Computed values

r²SCAN run on In₄SnS₃ (I4/mmm), in the unit cell of In₄GeS₃ finished: mean distance to the nearest neighbour = 2.771 Å, mean distance from the Sn site to its 6 nearest neighbours = 2.836 Å
HSE06 run on ordered BeSn₀.₅Si₀.₅As₂ (I4̄), +1.6% biaxial strain parallel to (110), zero out-of-plane strain finished: mean distance to the nearest neighbour = 2.337 Å, shortest distance from Si to its first shell of neighbours = 2.394 Å, longest distance from Si to its first shell of neighbours = 2.405 Å
PBEsol run on rock-salt gallium monotelluride, +2.25% biaxial strain parallel to (001), zero out-of-plane strain finished: mean distance to the nearest neighbour = 2.897 Å, shortest distance from Ga to its first shell of neighbours = 2.897 Å, longest distance from Ga to its first shell of neighbours = 2.962 Å
HSE06+D3 run on CaAgSCl (R3̄m), in the unit cell of CaAgSeCl finished: mean distance to the nearest neighbour = 2.723 Å, mean distance from the S site to its 7 nearest neighbours = 2.769 Å
r²SCAN run on K3AgCl4 (Cmmm), on the lattice of K3NaCl4 finished: mean distance to the nearest neighbour = 2.988 Å, mean distance from the Ag site to its 6 nearest neighbours = 2.918 Å
r²SCAN run on Co₃Ga₂B₂ (Cmmm), in the unit cell of Co₃Al₂B₂ finished: mean distance to the nearest neighbour = 2.098 Å, mean distance from the Ga site to its 14 nearest neighbours = 2.620 Å
r²SCAN run on Sn₂Ge₃C (P3m1), +2.4% biaxial strain parallel to (101̄0), zero out-of-plane strain finished: mean distance to the nearest neighbour = 2.325 Å, shortest distance from Ge to its first shell of neighbours = 2.017 Å, longest distance from Ge to its first shell of neighbours = 2.585 Å
r2SCAN+rVV10 run on ScGeSe₃ (Cmc2₁), +1% biaxial strain parallel to (010), zero out-of-plane strain finished: mean distance to the nearest neighbour = 2.572 Å, shortest distance from Se to its first shell of neighbours = 2.484 Å, longest distance from Se to its first shell of neighbours = 3.055 Å
r²SCAN run on Zr7Cr (Cmmm), on the lattice of Ta7Cr finished: mean distance to the nearest neighbour = 2.737 Å, mean distance from the Zr site to its first shell of neighbours = 3.013 Å
rVV10 run on CuPbSeTe (Pmc21), on the lattice of SnPbSeTe finished: mean distance to the nearest neighbour = 2.581 Å, mean distance from the Cu site to its 5 nearest neighbours = 2.980 Å
r²SCAN run on Cs₂GeF₂Cl₄ (I4/mmm), +3% biaxial strain parallel to (001), zero out-of-plane strain finished: mean distance to the nearest neighbour = 2.439 Å, shortest distance from Ge to its first shell of neighbours = 1.795 Å, longest distance from Ge to its first shell of neighbours = 1.795 Å
r²SCAN run on LuNi2B2C (I4/mmm), +1.5% uniaxial strain along [001], other dimensions held finished: mean distance to the nearest neighbour = 1.849 Å, shortest distance from Lu to its first shell of neighbours = 2.430 Å, longest distance from Lu to its first shell of neighbours = 2.430 Å
HSE06 run on In4AlGaN6 (Pm), +2% uniaxial strain along [100], other dimensions held finished: mean distance to the nearest neighbour = 2.026 Å, shortest distance from N to its first shell of neighbours = 1.912 Å, longest distance from N to its first shell of neighbours = 2.208 Å
r²SCAN run on LuSbO₄ (Cmmm), in the unit cell of ScSbO₄ finished: mean distance to the nearest neighbour = 1.970 Å, mean distance from the Lu site to its 6 nearest neighbours = 2.135 Å
HSE06 run on ordered In₀.₅Al₀.₅P₀.₂₅As₀.₇₅ (P4̄m2), +2% biaxial strain parallel to (110), zero out-of-plane strain finished: mean distance to the nearest neighbour = 2.536 Å, shortest distance from P to its first shell of neighbours = 2.581 Å, longest distance from P to its first shell of neighbours = 2.581 Å
r²SCAN run on ordered LiCl₀.₅I₀.₅ (I4̄2d), +3% biaxial strain parallel to (001), zero out-of-plane strain finished: mean distance to the nearest neighbour = 2.542 Å, shortest distance from Li to its first shell of neighbours = 2.448 Å, longest distance from Li to its first shell of neighbours = 2.448 Å
PBEsol run on PtPdGe₄ (P4/mmm), in the unit cell of PtPdSn₄ finished: mean distance to the nearest neighbour = 2.776 Å, mean distance from the Ge site to its 4 nearest neighbours = 2.795 Å
r²SCAN run on Ba₂MgIn₃ (Cm), +1.5% biaxial strain parallel to (001), zero out-of-plane strain finished: mean distance to the nearest neighbour = 3.235 Å, shortest distance from Ba to its first shell of neighbours = 3.595 Å
PBEsol run on SrAgSb (P6₃mc), in the unit cell of CaAgSb finished: mean distance to the nearest neighbour = 2.884 Å, mean distance from the Sr site to its 14 nearest neighbours = 3.375 Å
r2SCAN+D3(BJ) run on Hf₂TiSe₃Te₃ (P3m1), [112̄0] axis strained by +4.5%, remaining dimensions unchanged finished: mean distance to the nearest neighbour = 2.719 Å, shortest distance from Se to its first shell of neighbours = 2.651 Å, longest distance from Se to its first shell of neighbours = 2.710 Å
r2SCAN+D3(BJ) run on germanium monophosphide (GeP) (R3m), in the unit cell of SiP finished: mean distance to the nearest neighbour = 2.294 Å, mean distance from the Ge site to its 4 nearest neighbours = 2.332 Å
r²SCAN run on wolfram (W) (Im3̄m), [110] axis strained by +2.25%, remaining dimensions unchanged finished: mean distance to the nearest neighbour = 2.744 Å, shortest distance from W to its first shell of neighbours = 2.744 Å, longest distance from W to its first shell of neighbours = 2.785 Å
r²SCAN run on LiAgRuH6 (P-6m2), on the lattice of LiInRuH6 finished: mean distance to the nearest neighbour = 1.766 Å, mean distance from the Ag site to its 6 nearest neighbours = 2.568 Å
PBEsol run on Ba₂Ca₂P₂O (I4/mmm), in the unit cell of Ba₂Sr₂P₂O finished: mean distance to the nearest neighbour = 2.737 Å, mean distance from the Ca site to its 2 nearest neighbours = 2.412 Å